* ZnInPS (R3m), O-for-P substitution, growth conditions giving the lowest defect formation energy: r2SCAN with HSE06 band edges (remark: further charges may be stable) formation energy at the VBM for charge state +1 0.06 eV, formation energy at the VBM for charge state -1 2.88 eV
* BaZn(CO3)F2 (P6_3/m), Al-for-Zn substitution, growth conditions giving the lowest defect formation energy: r2SCAN with HSE06 band edges formation energy at the VBM for charge state +1 -3.03 eV, formation energy at the VBM for charge state 0 3.03 eV, formation energy at the VBM for charge state -1 9.18 eV
* MoN2 (P63/mmc), Si on N's site, in equilibrium with the phases into which the crystal would decompose: r2SCAN with HSE06 band edges formation energy at the VBM for charge state +1 7.28 eV, formation energy at the VBM for charge state 0 7.15 eV, formation energy at the VBM for charge state -1 7.18 eV
* SrY2O4 (Pnma), Mg on Y's site, site 4c at 0.08 0.25 0.39, in the growth that favours it most: r2SCAN with HSE06 band edges formation energy at the VBM for charge state +1 1.22 eV, formation energy at the VBM for charge state 0 1.89 eV, formation energy at the VBM for charge state -1 2.98 eV
* Cs2O2 (cesium oxide) (Immm), C-for-O substitution, growth conditions giving the lowest defect formation energy: r2SCAN+rVV10 with HSE06 band edges formation energy at the VBM for charge state 0 4.33 eV, formation energy at the VBM for charge state -1 7.89 eV
* orthorhombic perovskite BiInO3 (Pna2_1), Cl-for-O substitution, 4a site (0.17, 0.16, 0.23), most favorable growth conditions for the defect: r2SCAN with HSE06 band edges formation energy at the VBM for charge state +1 0.08 eV, formation energy at the VBM for charge state 0 3.31 eV, formation energy at the VBM for charge state -1 7.15 eV
* Mg2ZnN2 (magnesium zinc nitride) (I4/mmm), Gd-for-Zn substitution, chemical potential limit: equilibrium with host decomposition phases: r2SCAN with HSE06 band edges formation energy at the VBM for charge state 0 3.84 eV
* ZrSnS3 (zirconium tin sulfide) (Pnma), F-for-S substitution, 4c site at fractional coordinates (0.17, 0.25, 0.49), growth optimized for forming this defect: r2SCAN+rVV10 with HSE06 band edges formation energy at the VBM for charge state +1 -0.26 eV, formation energy at the VBM for charge state 0 1.24 eV
* Sr3Al3Ge2SbO14 (P321), Sb vacancy, in the growth that favours it most: r2SCAN with HSE06 band edges (remark: further charges may be stable) formation energy at the VBM for charge state -3 15.54 eV, formation energy at the VBM for charge state -4 18.11 eV, formation energy at the VBM for charge state -5 22.39 eV
* AgInSeS (I2_12_12_1), S vacancy defect, growth conditions giving the lowest defect formation energy: r2SCAN+rVV10 with HSE06 band edges (remark: further charges may be stable) formation energy at the VBM for charge state +2 1.05 eV, formation energy at the VBM for charge state 0 1.60 eV, formation energy at the VBM for charge state -1 2.92 eV
* ScAlO3 perovskite, Sc vacancy defect, growth conditions giving the lowest defect formation energy: r2SCAN with HSE06 band edges formation energy at the VBM for charge state +2 3.17 eV, formation energy at the VBM for charge state +1 3.85 eV, formation energy at the VBM for charge state -2 7.80 eV, formation energy at the VBM for charge state -3 10.01 eV
* LaMg2NbN4 (lanthanum magnesium niobium nitride) (Pmn2_1), Co-for-Mg substitution, growth conditions giving the lowest defect formation energy: r2SCAN with HSE06 band edges formation energy at the VBM for charge state -3 11.63 eV
* MgCd2Se2S (Cmc2_1), Cd vacancy defect, growth conditions giving the lowest defect formation energy: r2SCAN+rVV10 with HSE06 band edges formation energy at the VBM for charge state -2 4.58 eV
* monoclinic Dy2O3, Li at an interstitial site, growth conditions giving the lowest defect formation energy: r2SCAN with HSE06 band edges (remark: further charges may be stable) formation energy at the VBM for charge state +1 -3.27 eV
* Cu2BeSiS4 (I-42m), Si vacancy defect, growth conditions giving the lowest defect formation energy: r2SCAN with HSE06 band edges (remark: further charges may be stable) formation energy at the VBM for charge state +2 4.18 eV, formation energy at the VBM for charge state 0 3.62 eV, formation energy at the VBM for charge state -1 4.52 eV, formation energy at the VBM for charge state -2 5.91 eV, formation energy at the VBM for charge state -3 7.78 eV, formation energy at the VBM for charge state -4 10.23 eV
* Sr2Bi2O2Se3 (C2/m), F-for-O substitution, growth conditions giving the lowest defect formation energy: r2SCAN with HSE06 band edges formation energy at the VBM for charge state +1 -0.31 eV, formation energy at the VBM for charge state 0 1.35 eV, formation energy at the VBM for charge state -1 2.47 eV
* stannite Ag2CdGeSe4 (I-42m), N-for-Se substitution, growth conditions giving the lowest defect formation energy: r2SCAN+rVV10 with HSE06 band edges formation energy at the VBM for charge state 0 3.01 eV, formation energy at the VBM for charge state -1 3.47 eV
* 2H delafossite YCuO2, C-for-O substitution, growth conditions giving the lowest defect formation energy: r2SCAN with HSE06 band edges (remark: further charges may be stable) formation energy at the VBM for charge state 0 8.48 eV, formation energy at the VBM for charge state -1 10.69 eV, formation energy at the VBM for charge state -2 13.63 eV
* Y4Ti3GeO14 (R-3m), N-for-O substitution, Wyckoff site 18h, x = 0.14, y = 0.86, z = 0.69, growth conditions giving the lowest defect formation energy: r2SCAN with HSE06 band edges formation energy at the VBM for charge state +3 -2.36 eV, formation energy at the VBM for charge state +2 -0.75 eV, formation energy at the VBM for charge state 0 3.44 eV, formation energy at the VBM for charge state -1 4.89 eV
* LiSn2BrCl4 (C2/m), Br vacancy, in the growth that favours it most: r2SCAN+rVV10 with HSE06 band edges (remark: By its imaginary polar vibration the perfect crystal would distort at 0 K, and these numbers are for the undistorted form) formation energy at the VBM for charge state +1 -1.34 eV, formation energy at the VBM for charge state 0 1.17 eV, formation energy at the VBM for charge state -1 3.24 eV
* ZrS2 (zirconium sulfide) (R-3m), O-for-S substitution, 6c site at fractional coordinates (0, 0, 0.21), growth optimized for forming this defect: r2SCAN+rVV10 with HSE06 band edges formation energy at the VBM for charge state 0 0.69 eV
* AgCuAl2S4 (silver copper aluminum sulfide) (I-42m), N-for-S substitution, growth conditions giving the lowest defect formation energy: r2SCAN with HSE06 band edges (remark: further charges may be stable) formation energy at the VBM for charge state 0 2.09 eV, formation energy at the VBM for charge state -1 2.98 eV
* BeZnGe2As4 (I-42m), Li on Be's site, in the growth that favours it most: r2SCAN with HSE06 band edges formation energy at the VBM for charge state 0 1.19 eV, formation energy at the VBM for charge state -1 1.22 eV
* CuMg2GaSe4 (copper magnesium gallium selenide) (I-42m), Al-for-Mg substitution, growth conditions giving the lowest defect formation energy: r2SCAN with HSE06 band edges (remark: further charges may be stable) formation energy at the VBM for charge state +1 -1.01 eV, formation energy at the VBM for charge state -1 3.83 eV